With r2SCAN, we obtain for Zr3TeS5 (No. 157) (remark: doubtful: it includes the strain energy of another functional's geometry) a formation enthalpy of -1.70 eV/atom.
In the lab, NbSe2 (P63/mmc) shows a bulk modulus of 41 GPa. Calculations on niobium diselenide (NbSe2) (No. 205) with HSE06+D3(BJ) yield an incompressibility of 121 GPa.